Within DFT-r2SCAN, the hexagonal URhIn(0001) surface (P-62m, no. 189) (terminated by U3Rh over Rh2In3) is found to have a WF of 2.9 eV.
Within DFT-r2SCAN, the tetragonal FePt2Zn(001) surface (P4/mmm, no. 123) (terminated by half a plane of Zn over Pt) is found to have a WF of 4.2 eV.
the gamma-TiCu(001) surface (terminated by Cu over Ti) was studied in DFT-r2SCAN, where its WF equals 4.5 eV.
The (001) surface of La3Pd4Zn4 (Immm) (ending in Pd over 2 Zn) was studied in DFT-r2SCAN, where its WF equals 3.8 eV.